Calculated properties

Compound, Case, Functional, Shortest Nb-Mo distance from the solute [Å], Bader charge of the Nb solute [e], Voronoi volume of the Nb solute [Å³]
Nb-doped Σ9 (221)[1-10] symmetric tilt grain boundary in bcc Mo, "site of lowest segregation energy, one solute atom per 0.89 nm²", DFT (r2SCAN), 2.74, 0.83, 19.3